According to r2SCAN+rVV10, SnP2O6F2 (P-3, #147) has a phonon cut-off frequency ν_max of 1249 cm^-1, a zone-center wavenumber νLO of the highest longitudinal mode of 1249 cm^-1, an arithmetic mean of the phonon frequencies of 500 cm^-1, a ΘD from the first moment of the phonon DOS of 958 K, a largest gap in the phonon spectrum of 274 cm^-1 and a zero-point energy (ZPE) of 92.9 meV per atom.